Simulation summary

formula  case  theory  d_avg of the bonds involved in the stretching mode [Å]
(1̄11) facet of monoclinic HfO₂ hydroxylated to 2.3 terminal and 2.3 bridging OH sites per nm²  band of the O-H stretch of OH bonded to Hf (one mode per cell) at the reacting site before the step O-H* + O-Hf(OH)3* → (O)2Hf(OH)2* + H2O (earlier: HfCl4 binds at O-H and loses Cl as HCl, then H2O replaces the grafted group's Cl with OH, releasing HCl (three times)), 1.3 nm² cell  rev-vdW-DF2  0.963